Computed values

1. Si2H6* → SiH3SiH2* + H* on the Si-terminated Mo3Si(110) surface: optB88-vdW//rev-vdW-DF2 (remark: the same calculation in rev-vdW-DF2 missed its lab check; the barrier may be too low, as DFT didn't follow the whole path) energy of the transition state relative to the gas-phase reactant -1.25 eV